First-principles data

[r²SCAN with HSE06 band edges] alpha-Mg2GeO4, V_Ge, in the growth environment that most promotes this defect (remark: further charges may be stable): defect formation energy at mid-gap = 6.33 eV
[hybrid DFT (HSE06)] Y3ONS2 in C2/m, Zr_Y, on the 4i (0.39, 0, 0.06) site (remark: further charges may be stable): (+/0) defect level above the top of the valence band = 3.16 eV, (+/0) defect level below the bottom of the conduction band = 0.07 eV
[r²SCAN+rVV10 with HSE06 band edges] Ta3SBr7 in Cm, F_Br, 4b position, fractional coordinates 0.18, 0.25, 0.27: (+/0) defect level above the top of the valence band = 0.19 eV, (+/0) defect level below the bottom of the conduction band = 1.40 eV
[DFT (r2SCAN)] bixbyite Sc2O3, vacancy-mediated O self-diffusion, q=+2 (remark: not checked against measurements): 1NN hop barrier (d = 2.73 Å) = 0.94 eV
[r²SCAN+rVV10 with HSE06 band edges] AgCuAl2Te4 in I-4, Mg on Al's site, site 2d at 0 0.5 0.75, in the growth that favours it most: defect formation energy at mid-gap = -0.17 eV
[hybrid DFT (HSE06)] monoclinic Ga2O3, nearest-neighbor V_Ga–Ge_Ga pair: spin magnetic moment in the 0 charge state = 2 Bohr magnetons, spin magnetic moment in the -2 charge state = 0 Bohr magnetons
[hybrid DFT (HSE06)] HfO2 in Pca21, Al on Hf's site next to Ta on Hf's site (remark: some electrons of Al_Hf–Ta_Hf(-8) may be the host's own; Al_Hf–Ta_Hf(-8) may not be converged): metastable (7-/8-) defect level above the top of the valence band = 5.85 eV, metastable (7-/8-) defect level below the bottom of the conduction band = 0.24 eV
[r²SCAN with HSE06 band edges] ordered GaAs0.25P0.75 in P-43m, P_As, in the growth environment that most promotes this defect: defect formation energy at mid-gap = -0.01 eV
[DFT (r2SCAN)] (01-15)-oriented Ni4BaO8 surface in R-3m, outermost layer 2 O, subsurface BaNi2: work function = 4.0 eV
[DFT (r2SCAN)] (110)-oriented V2Hf surface in I4_122, outermost layer 2 V, subsurface Hf: work function = 3.6 eV
[hybrid DFT (HSE06)] LaKTe2 in R-3m, Sb_Te: (0/-) defect level above the top of the valence band = 0.82 eV, (0/-) defect level below the bottom of the conduction band = 1.38 eV
[r²SCAN+rVV10] ordered Mg0.5Zn0.5Se in Pmn2_1, V_Zn^0, Zn-rich limit: formation energy without structural relaxation = 4.26 eV, change in total magnetic moment = 2 Bohr magnetons